At the r2SCAN+U level, CaMn2AsO4 (space group C2) shows a magnetic moment per atom of 0.00 μB per atom.

At the r2SCAN level, orthorhombic Sr5Ga2N4 (space group Cmce) shows a magnetic moment per atom of 0.00 μB per atom.

According to vdW-DF2, diyttrium carbide electride has a magnetic moment per atom of 0.09 μB per atom.

At the r2SCAN level, orthorhombic Ta2Ru3Sn (space group Pmmm) shows a magnetic moment per atom of 0.00 μB per atom.

At the r2SCAN+U level, monoclinic LiAgCoF6 (space group C2/c) shows a magnetic moment per atom of 0.00 μB per atom.

According to r2SCAN, K3CeCd2O6 (space group C2/m) has a magnetic moment per atom of 0.08 μB per atom.

According to r2SCAN, triclinic GdNb2O6 (space group P-1) has a magnetic moment per atom of 0.89 μB per atom.

According to r2SCAN, triclinic CrGeOS (space group P1) has a magnetic moment per atom of 0.00 μB per atom.

At the r2SCAN level, monoclinic La3NiPd (space group C2/m) shows a magnetic moment per atom of 0.00 μB per atom.

According to r2SCAN, monoclinic Cs3BiF7 (space group Cm) has a magnetic moment per atom of 0.00 μB per atom.

At the r2SCAN+D3 level, alpha-terbium (remark: in its own antiferromagnetic order; 4f moments left out) shows a magnetic moment per atom of 0.00 μB per atom. As measured, Tb (P63/mmc) has a saturation moment per atom of 9.34 μB (extrapolated to 0 K).

According to r2SCAN, trigonal RbLiBiF6 (space group P-31c) has a magnetic moment per atom of 0.00 μB per atom.